DFT results

Compound  Functional  Remark  Result
Si1−xGex (x = 0.8125)–Si1−xSnx (x = 0.0625) heterointerface grown on Si0.75Ge0.25(001)  HSE06+SOC  -  CBO (second layer − the first layer) -0.322 eV; VBO (first layer − the second layer) 0.598 eV; computed band gap of the first layer 0.692 eV; computed band gap of the second layer 0.967 eV
AlAs–AlxGa1−xAs (x = 0.5) heterointerface grown on AlAs(110)  HSE06+SOC  -  CBO (second layer − the first layer) 0.262 eV; VBO (first layer − the second layer) -0.297 eV; computed band gap of the first layer 1.992 eV; computed band gap of the second layer 1.958 eV
GaAs0.8125Sb0.1875/AlAs on Al0.875Ga0.125As(001)  HSE06+SOC  -  CBO (second layer − the first layer) 0.113 eV; VBO (first layer − the second layer) 0.897 eV; computed band gap of the first layer 0.982 eV; computed band gap of the second layer 1.991 eV
Zn0.1875Cd0.8125S/Ge on Ge(110)  HSE06+SOC  this method failed a lab check: barrier for electrons  CBO (second layer − the first layer) 0.381 eV
ZnxMg1−xTe (x = 0.1875)–Hg0.375Mg0.625S0.125Te0.875 heterointerface grown on Zn0.1875Mg0.8125Te(001)  HSE06+SOC  -  CBO (second layer − the first layer) -1.023 eV; VBO (first layer − the second layer) -0.321 eV; computed band gap of the first layer 2.744 eV; computed band gap of the second layer 1.399 eV
KxAg1−xTaO3 (x = 0.5)–SrSnO3 heterointerface grown on K0.5Ag0.5TaO3(001)  a dielectric-dependent hybrid+SOC  this method failed a lab check: barrier for electrons  CBO (second layer − the first layer) 0.150 eV
MgS/Cd0.125Mg0.875S on GaAs(001)  HSE06+SOC  -  CBO (second layer − the first layer) -0.295 eV; VBO (first layer − the second layer) -0.189 eV; computed band gap of the first layer 4.534 eV; computed band gap of the second layer 4.050 eV
AlAs1−xPx (x = 0.125)–In0.3125Al0.625Ga0.0625As heterointerface grown on In0.6875Al0.3125P(110)  HSE06+SOC  -  CBO (second layer − the first layer) 0.138 eV; VBO (first layer − the second layer) -0.246 eV; computed band gap of the first layer 1.902 eV; computed band gap of the second layer 1.794 eV
CdS1−xTex (x = 0.375)–Zn0.5Cd0.5S0.125Se0.125Te0.75 heterointerface grown on ZnTe(001)  HSE06+SOC  -  CBO (second layer − the first layer) 0.503 eV; VBO (first layer − the second layer) -0.337 eV; computed band gap of the first layer 1.284 eV; computed band gap of the second layer 1.451 eV
Al0.625Ga0.375As0.5625P0.4375–AlxGa1−xAs (x = 0.5) heterointerface grown on GaAs0.8125P0.1875(001)  HSE06+SOC  -  CBO (second layer − the first layer) 0.221 eV; VBO (first layer − the second layer) -0.287 eV; computed band gap of the first layer 1.955 eV; computed band gap of the second layer 1.890 eV
GaAs1−xSbx (x = 0.5)–InxAl1−xAs (x = 0.6875) heterointerface grown on InP(110)  HSE06+SOC  -  CBO (second layer − the first layer) -0.172 eV; VBO (first layer − the second layer) 0.470 eV; computed band gap of the first layer 0.726 eV; computed band gap of the second layer 1.024 eV
β-Ga2O3–β-(AlxIn1−x)2O3 (x = 0.75) heterointerface grown on β-Al1.5In0.5O3(−201)  a dielectric-dependent hybrid+SOC  -  CBO (second layer − the first layer) 1.014 eV; computed band gap of the first layer 5.026 eV; computed band gap of the second layer 6.111 eV
β-(AlxGa1−x)2O3 (x = 0.25)–β-AlGaO3 heterointerface grown on β-Al0.5Ga1.5O3(001)  a dielectric-dependent hybrid+SOC  -  CBO (second layer − the first layer) 0.512 eV; computed band gap of the first layer 5.547 eV; computed band gap of the second layer 6.190 eV
Si1−xGex (x = 0.21875)–Si1−xSnx (x = 0.03125) heterointerface grown on Si0.96875Sn0.03125(001)  HSE06+SOC  -  CBO (second layer − the first layer) -0.096 eV; VBO (first layer − the second layer) 0.092 eV; computed band gap of the first layer 1.031 eV; computed band gap of the second layer 1.027 eV
β-Al1.25Ga0.75O3/β-Al1.25In0.25Ga0.5O3 on β-Ga2O3(010)  a dielectric-dependent hybrid+SOC  -  CBO (second layer − the first layer) -0.520 eV; computed band gap of the first layer 6.367 eV; computed band gap of the second layer 5.919 eV
SrSn0.25Ge0.75O3/La0.5Bi0.5GaO3 on SrTiO3(001)  a dielectric-dependent hybrid+SOC  this method failed a lab check: barrier for electrons  CBO (second layer − the first layer) 1.806 eV